Calculated properties

| crystal | space group | system | method | remark | result |
|---|---|---|---|---|---|
| 2H-MoS$_{2}$ | - | H$_{i}$ defect, 2H, expt. lattice, -1 charge state | DFT (r2SCAN) | such values missed their lab check, which had only other elements | S 2p XPS binding energy shift from the pristine host (initial-state approximation, one atom 1.4 Å away from the defect center) -0.09 eV; ΔE$_{B}$(S 2p) relative to the perfect crystal (initial state, mean of 2 atoms 2.4 Å from the defect centre) -0.29 eV; ΔE$_{B}$(S 2p) relative to the perfect crystal (initial state, mean of 2 atoms 2.6 Å from the defect centre) -0.15 eV; ΔE$_{B}$(Mo 3d) relative to the perfect crystal (initial state, mean of 2 atoms 3.0 Å from the defect centre) -0.46 eV; S 2p XPS binding energy shift from the pristine host (initial-state approximation, one atom 3.1 Å away from the defect center) -0.14 eV; Mo 3d XPS binding energy shift from the pristine host (initial-state approximation, one atom 3.5 Å away from the defect center) -0.32 eV |
| 2H-WS2 | P63/mmc | C on S's site next to a vacancy of W, 2H polytype, at the measured lattice, charge 0 | DFT (r2SCAN) | such values missed their lab check, which had only other elements | S 2p XPS binding energy shift from the pristine host (initial-state approximation, one atom 4.4 Å away from the defect center) 0.06 eV; S 2p XPS binding energy shift from the pristine host (initial-state approximation, one atom 4.7 Å away from the defect center) -0.12 eV |